Computed values

A surface Ga atom (bonded to 4 O, and to O of the adsorbate; 2.4 Å below the adsorbate-free surface's top heavy atom) beside intact adsorbed acetic acid on amorphous InGaZnO4 surface at a coverage of 6.9 OH per nm² (θ = 0.86 nm⁻²) was studied in PBEsol ΔSCF on r2SCAN+rVV10 geometries (remark: its lab check passed, but had no case like this; one small patch, and a learned potential made the glass; the surface is metastable, as it has a lower form; its calibration, in a metal, may not carry over), where its Ga 2p3/2 XPS binding energy referred to the vacuum level of the surface before adsorption and calibrated to a single measured peak equals 1122.09 eV.